DFT results

[r2SCAN-L] Y2AlSi2 (C2/m): density of states within about 0.4 eV of the Fermi level = 0.460 states/eV per atom
[r2SCAN+D3(BJ)-ATM] GaAlS3 (Cc): volume = 21.5 Å³/atom